DFT results

| crystal | symmetry | functional | heat of formation [eV/atom] |
|---|---|---|---|
| CsO4Br | F-43m | PBEsol+D3(BJ) | -0.53 |